Calculated properties

r2SCAN meta-GGA run on La3Ni2Pt2Ge4 (space group Immm) finished: imaginary dielectric function ε2 (interband only) at 0.5 eV = 53, imaginary dielectric function ε2 (interband only) at 0.75 eV = 39, imaginary dielectric function ε2 (interband only) at 1 eV = 29, imaginary dielectric function ε2 (interband only) at 1.25 eV = 22, imaginary dielectric function ε2 (interband only) at 1.5 eV = 14, imaginary dielectric function ε2 (interband only) at 2 eV = 11
r2SCAN+rVV10 run on K₂YNpSe₄ (space group P2/m, monoclinic) finished: total magnetic moment per atom = 0.50 μB per atom
r2SCAN meta-GGA run on ScWCr (space group Imma) finished: Vzz(Cr) = -3.68 ×10²¹ V/m², asymmetry parameter η of the Cr EFG tensor = 0.63, modulus of the chromium nuclear quadrupole coupling e²Qq/h = 13.3 MHz, highest-frequency Cr NQR line = 7.10 MHz
r2SCAN meta-GGA run on Ba₃Zn₄Si₂ (space group C2/m, monoclinic) finished: Zn–Si nearest-neighbor distance = 2.48 Å, Ba–Si nearest-neighbor distance = 3.48 Å, Ba–Zn nearest-neighbor distance = 3.49 Å
r2SCAN meta-GGA run on Zn₂AlO₂N (space group Cmc2₁, orthorhombic) finished: Vzz(N) = -1.87 ×10²¹ V/m², asymmetry parameter η of the N EFG tensor = 0.54, modulus of the nitrogen nuclear quadrupole coupling e²Qq/h = 0.924 MHz, highest-frequency N NQR line = 0.817 MHz
r2SCAN meta-GGA run on Ba₂Ag₃In (space group Cm, monoclinic) finished: imaginary dielectric function ε2 (interband only) at 3 eV = 6.5, imaginary dielectric function ε2 (interband only) at 5 eV = 4.5
r2SCAN+SOC run on Nb9O21(AsO4) (space group C2) finished: valence-band spin splitting Δv = 2 meV, conduction-band spin splitting Δc = 0.00 meV
r2SCAN shifted to the HSE06 gap run on Ba2GaNpO6 (space group Fm-3m) finished: n(0) = 2.05, ε∞ = 4.19, refractive index n (λ = 589 nm) = 2.09, direct absorption edge (α = 1 μm⁻¹) = 2.96 eV, calculated absorption onset relative to the band gap = 0.42 eV, direct absorption edge (α = 10 μm⁻¹) = 4.98 eV
r2SCAN+U shifted to the HSE06 gap run on SrNiO3 (space group P63mc) finished: direct absorption edge (α = 1 μm⁻¹) = 3.50 eV, calculated absorption onset relative to the band gap = 0.44 eV, direct absorption edge (α = 10 μm⁻¹) = 3.69 eV, optical absorption coefficient for vertical transitions at a wavelength of 589 nm = 0.00 per μm, limiting efficiency of a 0.5-micrometre-thick solar cell based on the direct absorption spectrum = 1.2 %
r2SCAN meta-GGA run on TiVMoCo (space group P4mm, tetragonal) finished: unscreened plasma frequency = 3.39 eV, r.m.s. Fermi speed = 2.90 ×10⁵ m/s, ρ·λ = 14.3 ×10⁻¹⁶ Ω m², lowest free-carrier plasma energy = 2.58 eV, Drude plasma energy (maximum over directions) = 3.74 eV, ρλ product along the best axis = 11.4 ×10⁻¹⁶ Ω m²
r2SCAN+rVV10 run on C10H8N2O4Zn (space group P-1) finished: energy separation between the two highest valence bands = 0.03 eV
r2SCAN meta-GGA run on RuAl₃ (space group Cmcm, orthorhombic) finished: real permittivity ε′ at 633 nm = 5.5, imaginary part of the dielectric function at 633 nm = 14
r2SCAN meta-GGA run on Ti₂Ta₂Zn (space group Fmmm, orthorhombic) finished: electronic DOS at the Fermi energy = 0.92 per eV per atom
r2SCAN meta-GGA run on Y₆NiIr (space group Pmc2₁, orthorhombic) finished: electronic DOS at the Fermi energy = 1.01 per eV per atom
r2SCAN meta-GGA run on Y4Rh2Zn5 (space group P2/m) finished: L* = 82, CIE a* = 0.00, CIELAB b* (+ yellow, − blue) = 7, chroma C* = 7
r2SCAN+U run on NaMnPdO4 (space group Imma) finished: electron effective mass along the c axis = 0.80 m_e, me*[100] = 0.85 m_e, me* along b = 1.4 m_e
r2SCAN+rVV10 run on Ho₂GeI₂ (space group R3̄m, rhombohedral) (remark: 4f levels left out) finished: ΔE_hull = 0.0 meV per atom, ρ_calc = 6.87 g/cm³, ΔEf with SOC = -1.414 eV/atom
r2SCAN meta-GGA run on SrAu₂Ga₂ (space group I4/mmm, tetragonal) finished: maximum ρλ over the transport axes = 13.9 ×10⁻¹⁶ Ω m²
r2SCAN+U+rVV10 run on ordered Rb₀.₅K₀.₅CoBr₄ (space group P1, triclinic) finished: electron density-of-states effective mass = 11 m_e, conduction band effective density of states Nc at 300 K = 8.6e+20 cm^-3, energy offset of the next same-spin conduction band = 0.06 eV, mh = 11 m_e, hole DOS effective mass = 8.7 m_e, effective density of states in the valence band at 300 K = 6.5e+20 cm^-3
r2SCAN meta-GGA run on Y₄O₄S₃ (space group Amm2, orthorhombic) finished: slope of Eg versus pressure = 10.1 meV/GPa, calculated band gap volume deformation potential = -1.02 eV, calculated dE_g^dir/d ln V = -1.02 eV, bulk modulus B = 101 GPa
r2SCAN+rVV10 run on Y₅ZnTe₄ (space group I4/m, tetragonal) finished: number of electrons in occupied 5p states per Te atom = 4.5, Te 5p-band center vs. EF (occupied states) = -4.23 eV
r2SCAN meta-GGA run on YCuS₂ (space group P4̄2₁m, tetragonal) finished: ΔEf = -1.56 eV/atom
r2SCAN meta-GGA run on La₂Ni₄InSb₃ (space group P4̄m2, tetragonal) finished: L* = 73, CIE a* = 0.00, CIELAB b* (+ yellow, − blue) = 7, chroma C* = 7
r2SCAN meta-GGA run on Ho2Rh3Ge5 (space group Ibam) finished: real permittivity ε′ at 633 nm = 4.2, imaginary part of the dielectric function at 633 nm = 15